First-principles data

With DFT (r2SCAN), we obtain for MgBeSe2 (space group I-42d, #122) an enthalpy of formation of -1.16 eV atom⁻¹.